With DFT-r2SCAN, we obtain for Au substituting for Ni in Hf2ZrNi (space group P4/mmm) (1 in 8) a lattice constant a of 3.199 Å, a lattice constant c of 7.553 Å, a mean distance from the doped site to its 8 nearest neighbours of 2.841 Å and a change in volume per atom of 1.439 %. With rVV10, we obtain for Hf4SSe6Te (space group No. 8) (remark: doubtful: the average over energy may be far from the value at the Fermi level itself, and can even change the other way) a density of states within about 0.4 eV of the Fermi level of 0.121 states/eV per atom. Calculations on Pd_{Ir} in La2IrGe3 (space group No. 191) (1 in every 4 substituted) with DFT-HSE06 yield a substitution energy of -0.58 eV. With DFT-PBEsol, we obtain for CdCrF6 (space group No. 148) a largest spin moment on one atom of 1.700 μB. Calculations on Nb2W6Mo3 (space group No. 12) with BEEF-vdW yield a density of states within about 0.4 eV of the Fermi level of 0.502 states/eV per atom. Calculations on Sc2RhPd (space group No. 123) with DFT-HSE06 yield a density of states within about 0.4 eV of the Fermi level of 0.420 states/eV per atom. Calculations on Cd_{Lu} in LuBi2O4I (space group No. 123) (1 in every 4 substituted) with DFT-PBEsol (remark: doubtful) yield a net spin moment of the cell of 0.737 μB and a largest spin moment on one atom of 0.053 μB. Calculations on ThPbI5Br (space group No. 9) with DFT-PBEsol yield a volume of 42.6 Å³/atom. With r²SCAN+D3(BJ), we obtain for ZrVSe4 (space group P2/m) a lowest optical phonon at the zone centre (negative if imaginary) of 92.66 cm⁻¹. Calculations on Ta5NbW6(001) surface (space group No. 71) (film thickness 6.8 Å) with DFT-HSE06 yield a calculated band gap of 0.00 eV. Calculations on a freestanding sheet of In3GaSe4 (space group No. 8) (2-layer slab) with r²SCAN+D3(BJ) yield a mean electron mass of 0.17 m_e. Calculations on Ga substituting for Zn in Fe3ZnC (space group Pm-3m) (1 in 8) with r²SCAN+rVV10 yield a substitution energy of -0.31 eV. With DFT-PBEsol, we obtain for Cd4ZnS4Se(010) surface (space group No. 44) (film thickness 4.1 Å) an ionization energy of 5.78 eV. Calculations on a slab cut parallel to the (110) plane of LaCoPdP2 (approximately 8 Å in thickness, {100}-oriented in the parent tetragonal frame, ruthenium in place of the outermost cobalt) with LDA (VWN) yield a density of states within about 0.2 eV of the Fermi level of 0.690 states/eV per atom. With DFT-HSE06, we obtain for Sc4IrCu2In(11-20) surface (space group No. 166) (film thickness 4.6 Å) a calculated band gap of 0.00 eV. Calculations on Ti_{Fe} (site 2 of 2) in beta-iron disilicide (1 in every 8 substituted) with DFT-r2SCAN yield a lattice constant a of 10.02 Å, a lattice constant b of 7.748 Å, a lattice constant c of 7.809 Å, a mean distance from the doped site to its 8 nearest neighbours of 2.550 Å and a change in volume per atom of 3.297 %. Calculations on P substituting for S in Y8CTe3S3 (space group R-3m) (1 in 6) with MACE-MPA-0 (machine-learned potential) yield a substitution energy of 0.55 eV. Calculations on BaAuO2(11-20) surface (space group No. 194) (film thickness 4.2 Å) with DFT-r2SCAN yield a surface energy of 0.42 J/m2. With DFT-PBEsol, we obtain for MnFe6Ga (space group P-6m2) (remark: doubtful) a density of states within about 0.4 eV of the Fermi level of 1.022 states/eV per atom, a spin polarisation near the Fermi level of 2.04 %, a shear modulus (Hill average) of 107.2 GPa, a Young's modulus (Hill average) of 269.4 GPa, an elastic constant C11 of 319.7 GPa and an elastic constant C12 of 117.5 GPa. With N12-SX, we obtain for Cs2HgF4(001) surface (space group No. 139) (film thickness 14.2 Å) a calculated smallest direct gap of 5.047 eV. With WC, we obtain for Hf6PtP2(10-10) surface (space group No. 189) (film thickness 19.0 Å) a density of states within about 0.2 eV of the Fermi level of 0.781 states/eV per atom. With HSEsol, we obtain for the (110) surface of MgAgBi (space group F-43m) (11.7 Å film) a calculated band gap of 0.00 eV. Calculations on Sn_{Ir} in NaMgIrH6 (space group No. 216) (1 in every 4 substituted) with DFT (LDA) (remark: doubtful: it includes the strain energy of another functional's geometry) yield a substitution energy of 6.48 eV. With DFT-r2SCAN, we obtain for the (010) surface of AuAg4Al (space group Cmmm) (12.5 Å film) a mean distance to the nearest neighbour of 2.814 Å, a distance between the film's outermost nuclei of 10.47 Å and a shortest distance between two atoms of 2.804 Å. With HSE06+D3(BJ), we obtain for a vanadium dopant on a Pt site in sudovikovite (platinum diselenide) (1 in every 9 substituted) a density of states within about 0.4 eV of the Fermi level of 0.114 states/eV per atom, a spin polarisation near the Fermi level of 4.39 %, a net spin moment of the cell of 1.99 μB and a largest spin moment on one atom of 1.841 μB. Calculations on v_{Li}^{×} (site 6 of 6) in Li6CuB4O10 (space group No. 1) (42-site supercell) with DFT-r2SCAN yield a mean outward shift of the defect site's first shell of neighbours of 0.127 Å and a largest shift of a host atom of 1.528 Å. Calculations on As_{Sb}^{×} (site 2 of 2) in Al4As3Sb (space group No. 156) (vs. pure elements, 64 atoms/cell) with DFT (LDA) (remark: doubtful: it includes the strain energy of another functional's geometry) yield a defect formation energy of -0.66 eV. With DFT-HSE06, we obtain for CsKNaP(10-10) surface (space group No. 164) (film thickness 13.5 Å) a surface energy of 0.38 J/m2. Calculations on In_{Ir}^{×} in IrInO4 (space group No. 14) (vs. pure elements, 24 atoms/cell) with DFT-r2SCAN yield a defect formation energy of -0.44 eV. With DFT-PBEsol, we obtain for MnCoPd2Ni6 (space group No. 5) a density of 9.772 g/cm³, a mean distance to the nearest neighbour of 2.435 Å, a lattice constant a of 4.353 Å, a lattice constant b of 12.80 Å, a lattice constant c of 4.356 Å and a β of the conventional cell of 108.1 °. Calculations on Hf5In(10-10) surface (space group No. 189) (film thickness 4.7 Å) with DFT (LDA) yield a work function of 3.14 eV. Calculations on Zr_{Gd} in pyrochlore gadolinium titanate (1 in every 8 substituted) with DFT-HSE06 (remark: doubtful: it includes the strain energy of another functional's geometry) yield a substitution energy of 1.53 eV.